First-principles data

Mg-Zr-Al compound MgZr6Al (P4/mmm, tetragonal), Sn replacing Al (Sn_Al), substituted fraction x = 1/4 | r2SCAN+SOC | energy of substitution -0.41 eV
lanthanum copper cadmium arsenide LaCuCdAs2 (P3m1, trigonal), Mg replacing Cu (Mg_Cu), substituted fraction x = 1/6 | DFT (PBEsol) | energy of substitution -0.71 eV
Ir-Co-Ni compound IrCo6Ni5 (Cmmm, orthorhombic), Pd replacing Co (Pd_Co) (next to 4 Co, 2 Ir and 6 Ni), substituted fraction x = 1/18 | DFT (PBEsol) | energy of substitution 0.29 eV
lanthanum iridium boride La2Ir5B4 (Fmmm, orthorhombic), Ag replacing Ir (Ag_Ir) (site 2 of 3), substituted fraction x = 1/15 | HSE06 hybrid DFT (remark: doubtful: it includes the strain energy of another functional's geometry) | energy of substitution 3.50 eV
PdAgO3 (Cmmm), C substituting for O (3-fold site), 1 in 18 | HSE06 hybrid DFT | energy of substitution 3.39 eV
Mg2ZnO3 (P4/mmm), Cd substituting for Zn, 1 in 8 | DFT (PBEsol) | energy of substitution 1.40 eV
LaBiAl2O6 (Imm2), Ti substituting for Bi, 1 in 4 | HSE06 hybrid DFT | energy of substitution -3.82 eV
strontium lanthanum copper arsenide SrLaCu2As2 (P-3m1, trigonal), Ba replacing Sr (Ba_Sr), substituted fraction x = 1/4 | PET-OMat-S (machine-learned potential) | energy of substitution 0.27 eV
HgTeO3 (P-1), Cd substituting for Hg (5-fold site), 1 in 8 | DFT (PBEsol) (remark: doubtful: the cell isn't fully relaxed) | energy of substitution -1.67 eV
copper mercury tin sulfide Cu2HgSnS4 (I-42m, tetragonal), Ge replacing Sn (Ge_Sn), substituted fraction x = 1/4 | DFT (PBEsol) | energy of substitution 0.07 eV
Sn2Ge3 (C2/m), In substituting for Ge (site 2 of 3), 1 in 18 | DFT-LDA (remark: doubtful: it includes the strain energy of another functional's geometry) | energy of substitution 0.16 eV
In4Al3P6As (R3m, rhombohedral), Ge replacing In (Ge_In) (site 1 of 4), substituted fraction x = 1/12 | DFT-LDA (remark: doubtful: it includes the strain energy of another functional's geometry) | energy of substitution 1.17 eV